{"compound": "rock-salt SnSb", "space_group": "Fm-3m", "method": "r2SCAN+rVV10", "Sn 5s partial density of states at the Fermi level per eV per Sn atom": 0.11, "Sn 5p partial density of states at the Fermi level per eV per Sn atom": 0.24, "Sb 5s partial density of states at the Fermi level per eV per Sb atom": 0.032, "Sb 5p partial density of states at the Fermi level per eV per Sb atom": 0.33}
{"compound": "ZnCuRh2Sr4", "space_group": "P-6m2", "method": "r2SCAN+rVV10", "Sr 4d partial density of states at the Fermi level per eV per Sr atom": 0.58, "Rh 4d partial density of states at the Fermi level per eV per Rh atom": 0.60, "Cu 3d partial density of states at the Fermi level per eV per Cu atom": 0.23, "Zn 3d partial density of states at the Fermi level per eV per Zn atom": 0.021}
{"compound": "Ti2CoPt9", "space_group": "P4/mmm", "method": "r2SCAN", "Ti 3d partial density of states at the Fermi level per eV per Ti atom": 0.27, "Co 3d partial density of states at the Fermi level per eV per Co atom": 0.27, "Pt 5d partial density of states at the Fermi level per eV per Pt atom": 0.62}
{"compound": "LaMg2Co", "space_group": "Cmcm", "method": "r2SCAN", "La 5d partial density of states at the Fermi level per eV per La atom": 0.67, "La 4f partial density of states at the Fermi level per eV per La atom": 0.098, "Co 3d partial density of states at the Fermi level per eV per Co atom": 0.57}
{"compound": "Zn8Mn", "space_group": "I4/mmm", "method": "r2SCAN", "Mn 3d partial density of states at the Fermi level per eV per Mn atom": 0.65, "Zn 3d partial density of states at the Fermi level per eV per Zn atom": 0.008}
{"compound": "InNi16La2", "space_group": "R3m", "method": "r2SCAN", "La 5d partial density of states at the Fermi level per eV per La atom": 0.30, "La 4f partial density of states at the Fermi level per eV per La atom": 0.046, "Ni 3d partial density of states at the Fermi level per eV per Ni atom": 1.03, "In 5s partial density of states at the Fermi level per eV per In atom": 0.11, "In 5p partial density of states at the Fermi level per eV per In atom": 0.22}
{"compound": "Sn2Ga5In4", "space_group": "P2/m", "method": "r2SCAN", "In 5s partial density of states at the Fermi level per eV per In atom": 0.11, "In 5p partial density of states at the Fermi level per eV per In atom": 0.26, "Ga 4s partial density of states at the Fermi level per eV per Ga atom": 0.090, "Ga 4p partial density of states at the Fermi level per eV per Ga atom": 0.27, "Sn 5s partial density of states at the Fermi level per eV per Sn atom": 0.076, "Sn 5p partial density of states at the Fermi level per eV per Sn atom": 0.39}
{"compound": "Ca3Pt7Au2", "space_group": "R-3m", "method": "r2SCAN", "Ca 3d partial density of states at the Fermi level per eV per Ca atom": 0.17, "Pt 5d partial density of states at the Fermi level per eV per Pt atom": 0.71, "Au 5d partial density of states at the Fermi level per eV per Au atom": 0.15}
{"compound": "In2ZnMg2", "space_group": "Amm2", "method": "r2SCAN", "Zn 3d partial density of states at the Fermi level per eV per Zn atom": 0.008, "In 5s partial density of states at the Fermi level per eV per In atom": 0.093, "In 5p partial density of states at the Fermi level per eV per In atom": 0.46}
{"compound": "PtMo3V4", "space_group": "P4/mmm", "method": "r2SCAN", "V 3d partial density of states at the Fermi level per eV per V atom": 0.74, "Mo 4d partial density of states at the Fermi level per eV per Mo atom": 0.38, "Pt 5d partial density of states at the Fermi level per eV per Pt atom": 0.44}
{"compound": "FeAu2", "space_group": "I4/mmm", "method": "r2SCAN", "Fe 3d partial density of states at the Fermi level per eV per Fe atom": 0.93, "Au 5d partial density of states at the Fermi level per eV per Au atom": 0.13}
{"compound": "Al5Cu2Mg", "space_group": "Immm", "method": "r2SCAN", "Cu 3d partial density of states at the Fermi level per eV per Cu atom": 0.068, "Al 3p partial density of states at the Fermi level per eV per Al atom": 0.20}
{"compound": "RhZr3", "space_group": "P4/mmm", "method": "r2SCAN", "Zr 4d partial density of states at the Fermi level per eV per Zr atom": 0.86, "Rh 4d partial density of states at the Fermi level per eV per Rh atom": 0.66}
{"compound": "AgPd3K2", "space_group": "R-3m", "method": "r2SCAN", "Pd 4d partial density of states at the Fermi level per eV per Pd atom": 0.41, "Ag 4d partial density of states at the Fermi level per eV per Ag atom": 0.039}
{"compound": "Pb3La5", "space_group": "P63/mcm", "method": "r2SCAN", "La 5d partial density of states at the Fermi level per eV per La atom": 0.67, "La 4f partial density of states at the Fermi level per eV per La atom": 0.052, "Pb 6s partial density of states at the Fermi level per eV per Pb atom": 0.004, "Pb 6p partial density of states at the Fermi level per eV per Pb atom": 0.084}
{"compound": "Sc2Ca", "space_group": "P4/nmm", "method": "r2SCAN", "Ca 3d partial density of states at the Fermi level per eV per Ca atom": 0.46, "Sc 3d partial density of states at the Fermi level per eV per Sc atom": 0.97}
{"compound": "FeMnB3", "space_group": "Cmcm", "method": "r2SCAN", "Mn 3d partial density of states at the Fermi level per eV per Mn atom": 0.41, "Fe 3d partial density of states at the Fermi level per eV per Fe atom": 0.58, "B 2p partial density of states at the Fermi level per eV per B atom": 0.076}
{"compound": "MnAgCsTe3", "space_group": "P21/m", "method": "r2SCAN+rVV10", "Ag 4d partial density of states at the Fermi level per eV per Ag atom": 0.076, "Mn 3d partial density of states at the Fermi level per eV per Mn atom": 0.30, "Te 5s partial density of states at the Fermi level per eV per Te atom": 0.014, "Te 5p partial density of states at the Fermi level per eV per Te atom": 0.60}
{"compound": "PtPd6CaSr2B2", "space_group": "R-3m", "method": "r2SCAN", "Sr 4d partial density of states at the Fermi level per eV per Sr atom": 0.18, "Ca 3d partial density of states at the Fermi level per eV per Ca atom": 0.075, "Pd 4d partial density of states at the Fermi level per eV per Pd atom": 0.082, "Pt 5d partial density of states at the Fermi level per eV per Pt atom": 0.12, "B 2p partial density of states at the Fermi level per eV per B atom": 0.24}
{"compound": "beta-antimony(III) telluride", "method": "r2SCAN+rVV10", "Sb 5s partial density of states at the Fermi level per eV per Sb atom": 0.028, "Sb 5p partial density of states at the Fermi level per eV per Sb atom": 0.29, "Te 5s partial density of states at the Fermi level per eV per Te atom": 0.022, "Te 5p partial density of states at the Fermi level per eV per Te atom": 0.21}
{"compound": "Ag2RhCa8", "space_group": "C2/m", "method": "r2SCAN", "Ca 3d partial density of states at the Fermi level per eV per Ca atom": 0.71, "Rh 4d partial density of states at the Fermi level per eV per Rh atom": 0.22, "Ag 4d partial density of states at the Fermi level per eV per Ag atom": 0.037}
{"compound": "Rh2NiTe2", "space_group": "Ibam", "method": "r2SCAN", "Ni 3d partial density of states at the Fermi level per eV per Ni atom": 0.26, "Rh 4d partial density of states at the Fermi level per eV per Rh atom": 0.45, "Te 5s partial density of states at the Fermi level per eV per Te atom": 0.029, "Te 5p partial density of states at the Fermi level per eV per Te atom": 0.19}
{"compound": "In2Ba5Ge", "space_group": "I4/mcm", "method": "r2SCAN", "Ba 5d partial density of states at the Fermi level per eV per Ba atom": 0.41, "In 5s partial density of states at the Fermi level per eV per In atom": 0.021, "In 5p partial density of states at the Fermi level per eV per In atom": 0.56, "Ge 4s partial density of states at the Fermi level per eV per Ge atom": 0.007, "Ge 4p partial density of states at the Fermi level per eV per Ge atom": 0.22}
{"compound": "MnAg2Cs3Cl8", "space_group": "P-3m1", "method": "r2SCAN+U+rVV10", "Ag 4d partial density of states at the Fermi level per eV per Ag atom": 0.25, "Mn 3d partial density of states at the Fermi level per eV per Mn atom": 0.36, "Cl 3p partial density of states at the Fermi level per eV per Cl atom": 0.16}
{"compound": "AlIn2Au4Ba2", "space_group": "I4/mmm", "method": "r2SCAN", "Ba 5d partial density of states at the Fermi level per eV per Ba atom": 0.52, "Au 5d partial density of states at the Fermi level per eV per Au atom": 0.049, "In 5s partial density of states at the Fermi level per eV per In atom": 0.059, "In 5p partial density of states at the Fermi level per eV per In atom": 0.67, "Al 3p partial density of states at the Fermi level per eV per Al atom": 0.29}
{"compound": "Al6Fe6Hf", "space_group": "Immm", "method": "r2SCAN", "Hf 5d partial density of states at the Fermi level per eV per Hf atom": 0.52, "Fe 3d partial density of states at the Fermi level per eV per Fe atom": 0.60, "Al 3p partial density of states at the Fermi level per eV per Al atom": 0.15}
{"compound": "Bi2FeCe4", "space_group": "I4/mmm", "method": "r2SCAN+rVV10", "Ce 5d partial density of states at the Fermi level per eV per Ce atom": 0.58, "Ce 4f partial density of states at the Fermi level per eV per Ce atom": 0.71, "Fe 3d partial density of states at the Fermi level per eV per Fe atom": 0.12, "Bi 6s partial density of states at the Fermi level per eV per Bi atom": 0.003, "Bi 6p partial density of states at the Fermi level per eV per Bi atom": 0.047}
{"compound": "Al2Ir3Sc", "space_group": "P4/mmm", "method": "r2SCAN", "Sc 3d partial density of states at the Fermi level per eV per Sc atom": 0.38, "Ir 5d partial density of states at the Fermi level per eV per Ir atom": 0.32, "Al 3p partial density of states at the Fermi level per eV per Al atom": 0.10}
{"compound": "NdSbTe", "space_group": "P4/nmm", "method": "r2SCAN+rVV10", "Nd 5d partial density of states at the Fermi level per eV per Nd atom": 0.054, "Sb 5s partial density of states at the Fermi level per eV per Sb atom": 0.025, "Sb 5p partial density of states at the Fermi level per eV per Sb atom": 0.18, "Te 5s partial density of states at the Fermi level per eV per Te atom": 0.006, "Te 5p partial density of states at the Fermi level per eV per Te atom": 0.27}
{"compound": "Al2Mg15La2", "space_group": "R-3m", "method": "r2SCAN", "La 5d partial density of states at the Fermi level per eV per La atom": 0.70, "La 4f partial density of states at the Fermi level per eV per La atom": 0.10, "Al 3p partial density of states at the Fermi level per eV per Al atom": 0.28}
{"compound": "cubic zirconium trialuminide", "method": "r2SCAN", "Zr 4d partial density of states at the Fermi level per eV per Zr atom": 0.81, "Al 3p partial density of states at the Fermi level per eV per Al atom": 0.19}
{"compound": "La4Pd12Ga", "space_group": "Im-3m", "method": "r2SCAN", "La 5d partial density of states at the Fermi level per eV per La atom": 0.18, "La 4f partial density of states at the Fermi level per eV per La atom": 0.038, "Pd 4d partial density of states at the Fermi level per eV per Pd atom": 0.094, "Ga 4s partial density of states at the Fermi level per eV per Ga atom": 0.028, "Ga 4p partial density of states at the Fermi level per eV per Ga atom": 0.86}